Computed values

We ran HSE06 + spin-orbit coupling on electrons in MoP2O8 in P21212 (remark: The electrons are so heavy that they may hop rather than move in bands, which the calculation assumes) and found that its Seebeck coefficient at 600 K (doping 1e+18 per cm³) is -794 μV/K, its Seebeck coefficient at 600 K (doping 1e+19 per cm³) is -596 μV/K, its Seebeck coefficient at 600 K (doping 1e+20 per cm³) is -397 μV/K and its Seebeck coefficient at 600 K (doping 1e+21 per cm³) is -197 μV/K.
When positive charge carriers (holes) in Ba6Te2Se3S in C2/m is calculated with r²SCAN + spin-orbit coupling, the Seebeck coefficient at 600 K (doping 1e+18 per cm³) is 589 μV/K, the Seebeck coefficient at 600 K (doping 1e+19 per cm³) is 393 μV/K, the Seebeck coefficient at 600 K (doping 1e+20 per cm³) is 212 μV/K and the Seebeck coefficient at 600 K (doping 1e+21 per cm³) is 86 μV/K.
We ran r²SCAN + spin-orbit coupling on positive charge carriers (holes) in SrCaCr2O8 in I-4m2 (remark: The holes are so heavy that they may hop rather than move in bands, which the calculation assumes) and found that its Seebeck coefficient at 600 K (doping 1e+18 per cm³) is 858 μV/K, its Seebeck coefficient at 600 K (doping 1e+19 per cm³) is 660 μV/K, its Seebeck coefficient at 600 K (doping 1e+20 per cm³) is 462 μV/K and its Seebeck coefficient at 600 K (doping 1e+21 per cm³) is 268 μV/K.
We ran r²SCAN + spin-orbit coupling on positive charge carriers (holes) in BaAl2Si2 in Pnma (remark: The undoped crystal's own electrons and holes change the coefficient by 10 μV/K or more up to 10²⁰ per cm³ at 300 K, up to 10²⁰ at 600 K and up to 10²¹ at 900 K, and the second set's often at heavier doping and lower temperature too. Those values, of which some even have their sign reversed, hang on the overlap, and on giving electrons and holes the same relaxation time. r2SCAN can close a real gap. HSE06 gives these bands no gap) and found that its Seebeck coefficient at 600 K (doping 1e+18 per cm³) is -9 μV/K, its Seebeck coefficient at 600 K (doping 1e+19 per cm³) is -7 μV/K, its Seebeck coefficient at 600 K (doping 1e+20 per cm³) is 7 μV/K and its Seebeck coefficient at 600 K (doping 1e+21 per cm³) is 53 μV/K.
When positive charge carriers (holes) in Zr2Pd2AlBi in I-42d is calculated with HSE06 + spin-orbit coupling, the Seebeck coefficient at 600 K (doping 1e+18 per cm³) is 580 μV/K, the Seebeck coefficient at 600 K (doping 1e+19 per cm³) is 524 μV/K, the Seebeck coefficient at 600 K (doping 1e+20 per cm³) is 330 μV/K and the Seebeck coefficient at 600 K (doping 1e+21 per cm³) is 151 μV/K.
When positive charge carriers (holes) in alpha-CdCrO4 is calculated with HSE06 + spin-orbit coupling, the Seebeck coefficient at 600 K (doping 1e+18 per cm³) is 658 μV/K, the Seebeck coefficient at 600 K (doping 1e+19 per cm³) is 460 μV/K, the Seebeck coefficient at 600 K (doping 1e+20 per cm³) is 271 μV/K and the Seebeck coefficient at 600 K (doping 1e+21 per cm³) is 137 μV/K.
When CB electrons in BaSrZn2F8 in I-4 is calculated with HSE06 + spin-orbit coupling, the Seebeck coefficient at 600 K (doping 1e+18 per cm³) is -507 μV/K, the Seebeck coefficient at 600 K (doping 1e+19 per cm³) is -311 μV/K and the Seebeck coefficient at 600 K (doping 1e+20 per cm³) is -133 μV/K.
When holes in BaGa2H2 in P-3m1 is calculated with r²SCAN + spin-orbit coupling (remark: The undoped crystal's own electrons and holes change the coefficient by 10 μV/K or more up to 10²⁰ per cm³ at 300 K, up to 10²⁰ at 600 K and up to 10²⁰ at 900 K, and the second set's often at heavier doping and lower temperature too. Those values, of which some even have their sign reversed, hang on the overlap, and on giving electrons and holes the same relaxation time. r2SCAN can close a real gap. HSE06 gives these bands no gap), the Seebeck coefficient at 600 K (doping 1e+18 per cm³) is -25 μV/K, the Seebeck coefficient at 600 K (doping 1e+19 per cm³) is -23 μV/K, the Seebeck coefficient at 600 K (doping 1e+20 per cm³) is -7 μV/K and the Seebeck coefficient at 600 K (doping 1e+21 per cm³) is 37 μV/K.
We ran HSE06 + spin-orbit coupling on electrons in Cu2ZnSnS4 in P-42c and found that its Seebeck coefficient at 600 K (doping 1e+18 per cm³) is -371 μV/K, its Seebeck coefficient at 600 K (doping 1e+19 per cm³) is -186 μV/K and its Seebeck coefficient at 600 K (doping 1e+20 per cm³) is -76 μV/K.
We ran r²SCAN + spin-orbit coupling on positive charge carriers (holes) in W2MoSe4S2 in P3m1 (remark: The undoped crystal's own electrons and holes change the coefficient by 10 μV/K or more up to 10¹⁸ per cm³ at 600 K and up to 10¹⁹ at 900 K, and the second set's often at heavier doping and lower temperature too. Those values, of which some even have their sign reversed, hang on the gap, and on giving electrons and holes the same relaxation time. r2SCAN usually makes a gap too narrow. HSE06 gives these bands a gap of 0.84 eV) and found that its Seebeck coefficient at 600 K (doping 1e+18 per cm³) is 502 μV/K, its Seebeck coefficient at 600 K (doping 1e+19 per cm³) is 347 μV/K, its Seebeck coefficient at 600 K (doping 1e+20 per cm³) is 169 μV/K and its Seebeck coefficient at 600 K (doping 1e+21 per cm³) is 68 μV/K.
When positive charge carriers (holes) in MoTe2 in P-6m2 is calculated with HSE06 + spin-orbit coupling, the Seebeck coefficient at 600 K (doping 1e+18 per cm³) is 637 μV/K, the Seebeck coefficient at 600 K (doping 1e+19 per cm³) is 440 μV/K, the Seebeck coefficient at 600 K (doping 1e+20 per cm³) is 253 μV/K and the Seebeck coefficient at 600 K (doping 1e+21 per cm³) is 102 μV/K.
When CB electrons in double perovskite Cs2NaScF6 is calculated with r²SCAN + spin-orbit coupling (remark: The electrons are so heavy that they may hop rather than move in bands, which the calculation assumes), the Seebeck coefficient at 600 K (doping 1e+18 per cm³) is -887 μV/K, the Seebeck coefficient at 600 K (doping 1e+19 per cm³) is -688 μV/K, the Seebeck coefficient at 600 K (doping 1e+20 per cm³) is -490 μV/K and the Seebeck coefficient at 600 K (doping 1e+21 per cm³) is -290 μV/K.
When CB electrons in Cu3P in P63cm is calculated with r²SCAN + spin-orbit coupling (remark: The undoped crystal's own electrons and holes change the coefficient by 10 μV/K or more up to 10²⁰ per cm³ at 300 K, up to 10²¹ at 600 K and up to 10²¹ at 900 K, and the second set's often at heavier doping and lower temperature too. Those values, of which some even have their sign reversed, hang on the overlap, and on giving electrons and holes the same relaxation time. r2SCAN can close a real gap), the Seebeck coefficient at 600 K (doping 1e+18 per cm³) is 41 μV/K, the Seebeck coefficient at 600 K (doping 1e+19 per cm³) is 41 μV/K, the Seebeck coefficient at 600 K (doping 1e+20 per cm³) is 36 μV/K and the Seebeck coefficient at 600 K (doping 1e+21 per cm³) is -45 μV/K.
We ran HSE06 + spin-orbit coupling on CB electrons in Cs2Hg3Sn2S8 in P-1 and found that its Seebeck coefficient at 600 K (doping 1e+18 per cm³) is -448 μV/K, its Seebeck coefficient at 600 K (doping 1e+19 per cm³) is -255 μV/K and its Seebeck coefficient at 600 K (doping 1e+20 per cm³) is -98 μV/K.
We ran r²SCAN + spin-orbit coupling on CB electrons in ordered Sr0.5Ca0.5S in R-3m and found that its Seebeck coefficient at 600 K (doping 1e+18 per cm³) is -589 μV/K, its Seebeck coefficient at 600 K (doping 1e+19 per cm³) is -392 μV/K, its Seebeck coefficient at 600 K (doping 1e+20 per cm³) is -202 μV/K and its Seebeck coefficient at 600 K (doping 1e+21 per cm³) is -63 μV/K.
We ran r²SCAN + spin-orbit coupling on holes in C6H6AgClN4O4 in P-1 and found that its Seebeck coefficient at 600 K (doping 1e+18 per cm³) is 760 μV/K, its Seebeck coefficient at 600 K (doping 1e+19 per cm³) is 562 μV/K, its Seebeck coefficient at 600 K (doping 1e+20 per cm³) is 363 μV/K and its Seebeck coefficient at 600 K (doping 1e+21 per cm³) is 162 μV/K.